[PW91] monoclinic ZrSnGeSi3N8 in Pm: formation energy = -0.70 eV/atom
[LDA] monoclinic ordered As2S1.5Se1.5 in Cm, sheet, 1-layer (remark: doubtful: it includes the strain energy of another functional's geometry): formation energy = -0.10 eV/atom